DFT results

WC run on ordered Hf0.5Ti0.5H2 (P4/mmm, #123) (remark: doubtful: it includes the strain energy of another functional's geometry) finished: alloy formation enthalpy from the I4/mmm parent compounds TiH2 and HfH2 = 2.649 meV atom⁻¹